First-principles data

Ga5P3As2 (R3m), -0.75% biaxial strain in the (0001) plane by GFN1-xTB (tight binding) => volume per atom 22.8 A^3/atom
HfNBr (hafnium nitride bromide), nanosheet, in-plane εxx = εyy = +2% by PBE0@PBE => electron affinity χ 3.48 eV
FeSnGe (No. 46), ferromagnetically ordered by PBE+D2 => net magnetic moment μ 0.49 Bohr magnetons per atom
HfSi2O6 (No. 21) by PBEsol (remark: doubtful) => hole eff. mass (directional harmonic avg.) 1.957 mₑ
MgGeN2 (magnesium germanium nitride) (No. 166), ε_biax = +2% in the (0001) plane, all other strains zero by MACE-MPA-0+D3(BJ) (machine-learned potential) => elastic strain energy 12.48 meV per atom, average in-plane normal stress (+ tensile, − compressive) 9.901 GPa
SnGe3 (No. 156) by PBEsol => volume per atom 25.7 A^3/atom
ZrO2 (P42/nmc) by LDA => CBM effective mass 0.74 mₑ
Ga2La (No. 191), ε_biax = +1% in the (0001) plane, all other strains zero by r2SCAN => average DOS within approximately ±0.2 eV of the Fermi level 0.455 states/eV per atom, mean Fermi speed 5.217 10⁵ m/s, elastic strain energy 2.997 meV per atom, average in-plane normal stress (+ tensile, − compressive) 1.929 GPa
tetragonal perovskite SRO (No. 140) by PBEsol => average DOS within approximately ±0.2 eV of the Fermi level 0.506 states/eV per atom, spin polarization around the Fermi energy -25.06 %, maximum atom-resolved spin moment 1.248 Bohr magnetons; vs measured: SrRuO3 (perovskite, Pnma): ordered moment 1.4 μB (for Ru, neutron diffraction)
ζ-niobium pentoxide, ε_[100] = -1%, uniaxial by PBEsol => elastic strain energy 0.885 meV per atom, uniaxial stress (tension positive) -2.260 GPa
alpha-Zr (P63/mmc) by r2SCAN => average DOS within approximately ±0.2 eV of the Fermi level 0.851 states/eV per atom, mean Fermi speed 3.755 10⁵ m/s, VRH shear modulus G 40.36 GPa, Young's modulus (Voigt–Reuss–Hill average) 106.1 GPa, C11 152.2 GPa, C12 65.33 GPa; vs measured: shear modulus 33 GPa (hexagonal), Young's modulus 96 GPa (hcp), C11 143.4 GPa (hcp, single crystal, 298 K), C12 72.8 GPa (hcp, single crystal, 298 K)
Cs2FBr (No. 123) by PBE => ΔEf -2.15 eV atom⁻¹